Within r2SCAN+rVV10 + harmonic transition-state theory on rescaled rev-vdW-DF2 geometries and vibrations, diffusion of O toward the bulk at the stepped Rh(211) surface (5.6 at./nm² of adsorbed O (4 per simulation cell), surface-to-subsurface migration of the weakest-bound atom between its most stable sites, final depth up to 2.15 Å, others as surface spectators) (remark: not checked against measurements; the slab may have a lower magnetic state) is found to have a decadic logarithm of the 200 °C rate coefficient in s⁻¹ of -13.6, a decadic logarithm of the 300 °C rate coefficient in s⁻¹ of -9.0 and a decadic logarithm of the 400 °C rate coefficient in s⁻¹ of -5.8.